When tetragonal LiBiTi2O6 (P4mm, No. 99) is calculated with TASK, the calculated band gap is 3.45 eV.